G0W0 from r2SCAN + r2SCAN relaxation energies predicts that Re_Nb in zeta-Nb2O5 (remark: spin-orbit coupling matters here, and is left out; less sure for a partly filled d or f shell; the host's gap is unsure; not converged with the cell's size; not checked against measurements) has a (+/2+) double donor level above the valence band of 2.55 eV. rev-vdW-DF2 with HSE06 band edges gives Ru_Sb in BiSbTe3 [P2/m] (an ordered alloy, with the pure elements as reservoirs) (remark: an unsure finite-size correction; not checked against measurements) a defect formation enthalpy with the Fermi energy at midgap of 0.97 eV and a thermodynamically stable charge state at EF = E_VBM + Eg/2 of -1 e. harmonic transition-state theory on r2SCAN+rVV10//rev-vdW-DF2 gives HCOOH* → CHOH* + O* on Ru(0001) precovered with 2.0 CH2CHCHCH2/nm² (1.02 nm² cell) (remark: the same calculation in rev-vdW-DF2 missed its lab check on clean surfaces' barriers) a log₁₀ of the forward rate constant kf (s⁻¹) at 200 °C of 4.1, a log₁₀ of the forward rate constant kf (s⁻¹) at 300 °C of 5.6 and a log₁₀ of the forward rate constant kf (s⁻¹) at 400 °C of 6.6. r2SCAN gives Cr diffusion by exchange with a vacancy in Ti2AlC [P6_3/mmc] (on Al's site, paired with a vacancy of Al) a transition-state chromium magnetic moment of 3.56 Bohr magnetons, a relaxation volume ΔV_rel at the transition state of 2.5 Å³, a closest Cr-Al contact in the saddle-point configuration of 2.85 angstrom and a closest Cr-Ti contact in the saddle-point configuration of 2.86 angstrom. HSE06 predicts that S on O's site next to interstitial F in monoclinic HfO2 [P21/c] (charge 0, spin 1/2, on the O site with 3 Hf at a mean 2.08 Å, about C1 symmetry, nucleus: Hf with 7 O at 2.04 to 2.24 Å, 4.08 Å from the atom with the most spin) (remark: this charge is never the stable one) has a N↑ − N↓ in the atom's Voronoi cell of 0.007 electrons, a local p-channel spin population (PAW-sphere projection) of 0.001 electrons and an atomic d spin population ρd (PAW sphere) of 0.006 electrons. r2SCAN on HSE06 geometries predicts that the Sc_Zr–Al_Zr center in m-ZrO2 (charge -1, spin 1/2, about C1 symmetry, nucleus: O with 3 Zr at 2.05 to 2.19 Å, 2.77 Å from the atom with the most spin) (remark: this charge is never the stable one) has a CQ(¹⁷O) of 0.95 MHz and a N↑ − N↓ in the atom's Voronoi cell of 0.045 electrons. r2SCAN+rVV10 gives the reaction N-H* + AlHMe2 → N-AlMe2* + H2 (first ligand exchange) on (0001) surface of β-Si3N4 covered with NH2 (6.0 nm⁻²) and NH (6.0 nm⁻²) (1.50 nm² cell) a ΔZPE (adsorbed reactants → transition state) of -0.14 eV, a change in zero-point energy from the separated reactants to the transition state of -0.02 eV, a zero-point correction to the adsorption energy of the unreacted molecule of 0.11 eV and a zero-point contribution to the reaction energy, with reactants and products each at infinite separation of -0.14 eV. r2SCAN predicts that cleavage through a sheet of Sn on Cu sites in the (111) plane of Cu [Fm-3m] (9.04 Sn per nm² or 1 per 2 primitive cells of the plane, neutral cell, cut between atomic planes 2.06 Å apart) (remark: not checked against measurements; the guests by themselves already part the crystal) has a change in unrelaxed cleavage energy per Sn atom with respect to the pristine crystal of -1.25 eV, a maximum traction under rigid separation of 8.81 GPa and a relative change in peak traction with respect to the pure crystal of -60.4 %. LAK on r2SCAN geometries predicts that an H atom (neighbours In at 1.80 Å (which has 5 O), In at 2.29 Å (4 O); nearest O at 2.74 and 2.77 Å) at an O vacancy holding one H (charge -1; as H on metal; the missing O was bonded to 4 In; nearest metals In at 1.9 Å, In at 1.9 Å, In at 2.2 Å, In at 2.7 Å and In at 3.9 Å) in amorphous In-Ga-Zn oxide (In:Ga:Zn = 4:1:1) (remark: such values missed their lab check, which had only other elements; a learned potential made the glass; it may ionize in a larger cell; metals trap two of the electrons, and in HSE06 such forms are almost never as stable as charge +1) has a ²H quadrupole coupling C_Q (eQV_zz/h) of 0.050 MHz and an EFG asymmetry parameter η of 0.20. r2SCAN ΔSCF on r2SCAN+rVV10 geometries gives a Si atom (bonded to 3 H, and to Ir of the surface) of intact adsorbed SiH3 on 0.25 ML O(fcc)/Ir(111)-(2×2) (coverage 0.98 per nm²) (remark: not checked against measurements; at best metastable, as a reacted form is lower) a XPS chemical shift of Si 2p3/2 vs. Si bonded to 4 H in SiH4(g) (adsorbate-free surface work function added) of -2.76 eV, an initial-state Si 2p3/2 binding energy shift (vs. Si bound to 4 H in gaseous SiH4, work function of the adsorbate-free surface added) of 0.37 eV and a final-state (FS) term of the Si 2p3/2 CLS (ref. Si bound to 4 H in SiH4 gas, adsorbate-free surface WF added) of -3.13 eV. HSE06 on r2SCAN geometries predicts that a Zn atom (bonded to 4 O; 3.44 Å from the defect) at an O vacancy with one H 2.2 Å away (charge -1; as H on metal; the missing O was bonded to 2 Ga and 1 Zn; the metals nearest to the vacant site are Ga at 1.6 Å, Ga at 1.6 Å, Zn at 2.1 Å, Ga at 3.2 Å and Zn at 3.4 Å) in a-InGaZnO4 (cooling rate 3 K/ps) (remark: such values missed their lab check; a learned potential made the glass; metals trap two of the electrons, and in HSE06 such forms are almost never as stable as charge +1) has a ⁶⁷Zn quadrupole coupling C_Q (eQV_zz/h) of -19.1 MHz. PBE0-D3(BJ)//ωB97X-D3(BJ) predicts that the amidinate-anion loss channel Mn(OH)(Me-amd) + e⁻ → Mn(OH) + Me-amd⁻ for the isolated molecule (Me-amd: N,N'-dimethylacetamidinato) (remark: not checked against measurements) has a thermochemical threshold at 0 K of 2.13 eV. detailed balance with unit sticking on r2SCAN+rVV10//rev-vdW-DF2 predicts that Cu(hfac)(vtms) adsorbed on Al/Cu-terminated θ-CuAl2(101) (hfac: hexafluoroacetylacetonate, vtms: vinyltrimethylsilane, SiC5H12) (remark: the same calculation in rev-vdW-DF2 missed its lab check on binding energies; some starts fell apart, so it may be short-lived) has a log10 k_des (s⁻¹) at 200 °C of -7.5, a log10 k_des (s⁻¹) at 300 °C of -3.0 and a log10 k_des (s⁻¹) at 400 °C of 0.1. HSE06 gives the Si_C–Ga_Si center in 4H-SiC [P6_3mc] (4H polytype, charge 0, spin 1/2, on the hexagonal site of Si and the quasi-cubic site of C, about Cs symmetry, nucleus: Si with 3 C at 1.87 to 1.88 Å and 1 Si at 2.15 Å, 2.15 Å from the atom with the most spin, mean of 2 alike) (remark: the isotropic part lacks core polarization) an isotropic hyperfine interaction with the ²⁹Si nucleus of 6.75 MHz and an A_dip(²⁹Si) (A∥ = A_iso + 2A_dip) of -2.82 MHz. r2SCAN gives the N_O–Mg_Al center in α-Al2O3 (charge +3, C1 symmetry, local vibrational mode: the 2nd highest of 2, an asymmetric O-N-O stretch) (remark: its lab check passed, but had no case like this) a harmonic vibrational wavenumber of 961 cm-1 and a localised-mode wavenumber in the harmonic approximation for ¹⁵N rather than ¹⁴N on the defect's N site of 945 cm-1. r2SCAN gives Sc substituting for Al at a mixed (a+c) threading dislocation in AlN [P6_3mc] (Burgers vector 1/3⟨11-23⟩, line along [0001], glide plane (1-100), lowest core structure found, one defect per 10.0 Å of line) a distance between Sc and its closest neighboring atom at the core, charge 0 of 2.10 angstrom, a Löwdin Q(Sc), core site, charge state 0 of 1.26 e, a separation between the most favourable binding site and the centre of the dislocation core in charge state 0 of 3.8 angstrom and an excess Voronoi volume of its most stable site in the clean dislocation core, for charge state 0 of 15.1 %. PBEsol with a finer k-mesh on r2SCAN+rVV10 geometries gives an MIM capacitor of t-phase (P42/nmc) HfO2 (100) with its Ta-terminated TaN(111) top and bottom electrodes shorted (8 cation planes thick, clamped to the polar phase's lattice, pseudocubic indices, fourfold axis in the plane along the polar phase's long axis, rock-salt TaN strained to fit the film, abrupt single-domain model) (remark: not checked against measurements; an electrode reconstructed; an electrode reconstructed in the reference capacitor) a total energy referenced to the corresponding polar-phase capacitor of 111 meV per formula unit. PBEsol gives the band of the antisymmetric C-H stretch of CH3 bonded to C (2 modes per cell) at the reacting site after the step Ge-H* + Hf(NEtMe)4 → Ge-NEtMe* + HfH(NEtMe)3 on H-terminated Ge(100)-(2×1) (one H per dimer atom) (1.3 nm² cell) (remark: not checked against measurements; the product may have lower forms; rough, from few k-points) an integrated IR absorption intensity per cell, summed over both in-plane polarisations of 47 km/mol. HSE06 ΔSCF on r2SCAN+rVV10 geometries gives a surface Ga atom (bonded to 4 O, and to O of the adsorbate; 1.9 Å below the adsorbate-free surface's top heavy atom) beside reacted atomic O (turned into HO2 (with OH from the slab, on Ga)) on hydroxyl-terminated beta-Ga2O3 (010) surface carrying 5.8 OH/nm² at terminal sites and 5.8 OH/nm² at bridging sites (coverage 0.73 per nm²) (remark: its lab check passed, but had no case like this; its calibration, in a metal, may not carry over; other products may be lower) a Ga 2p3/2 binding energy (referenced to the vacuum level of the adsorbate-free surface, calibrated to one measured line) of 1122.77 eV. r2SCAN+rVV10 gives the (10-10) surface of GaN, capped with one OH per top-layer Ga and one H per top-layer N, after uptake of 6.1 HCl per nm² (0.99 nm² cell) (remark: a rebuilt layer, which a real surface needn't reach) a mean q_Bader(O) before modification, lifted surface O bonded to 1 added H atoms of -1.26 e and a mean net Bader charge after modification, lifted surface O atoms bonded to 1 added H atoms of -1.23 e. r2SCAN+rVV10 gives the etch step *ReF4 + *F → ReF5(g) (the Re is an adatom, and takes F from the terrace) on Re(0001) with a terrace F density of 8.6 per nm² (1.05 nm² cell) (remark: not checked against measurements; the reference surface relaxed to a lower form; the surface rearranged as it relaxed) a kinetic barrier of 0.62 eV and a barrier for the reverse step, starting from the adsorbed products of 0.54 eV. rev-vdW-DF2 predicts that an ordered monolayer of the carboxylic acid C7HF5O2 (R-COOH → RCOO* + ½ H2, R = pentafluorophenyl) on clean silver (111) surface (3.97 molecules per nm², 2 per cell) has a ⟨N_bonds⟩ (molecule–surface) of 3 per molecule and a mean molecule–substrate oxygen–silver bond distance of 2.36 angstrom. optB86b-vdW predicts that a 5-layer stack of MoS2 in AbA BcB AbA BcB AbA stacking (sites lettered from the bottom, anions in capitals) (remark: not checked against measurements; this method probably binds layers somewhat too strongly) has an interlayer adhesion energy per interface of 25.23 meV Å⁻². ωB97M-V/SMD//B3LYP-D4 gives the first intermediate in the aqueous cleavage of the Si-O bond of Si(OH)F2-OSiH3 (a cluster model of SiO2) by HF (2 further explicit waters, etchant at 1 mol/L, associative path; at this point: adduct) a Si-O WBO (bond to leaving group) of 0.69, a charge of the central Si in Knizia's intrinsic atomic orbital scheme of 2.01 e and an IAO partial charge of the leaving oxygen atom of -1.03 e.